1. orthorhombic ordered Zr<sub>1.5</sub>Ti<sub>0.5</sub>N<sub>2</sub>O (space group Amm2): PBEsol (remark: doubtful: it relaxed to a cell whose proportions differ from the given one's by over 8%) speed of sound (longitudinal, polycrystalline) 7.191 km s⁻¹, aggregate shear-wave velocity V<sub>S</sub> 3.091 km s⁻¹, Debye temperature (elastic) 407.5 K
2. orthorhombic Nb<sub>2</sub>PtSi<sub>2</sub> (space group Immm), lattice fixed to that of Nb<sub>2</sub>NiSi<sub>2</sub>: r2SCAN average nearest-neighbour interatomic distance 2.396 Å, average Pt-site bond length (4 nearest neighbors) 2.299 Å
3. cubic Y<sub>2</sub>PtAg (space group Fm-3m): PET-OMAD-S (machine-learned potential) (remark: without LO-TO splitting) highest phonon wavenumber at q = 0 (without LO–TO splitting) 177 cm^-1
4. hexagonal SbSeCl (space group P6<sub>3</sub>mc): r2SCAN+D3(BJ) theoretical E<sub>g</sub> (direct) 1.140 eV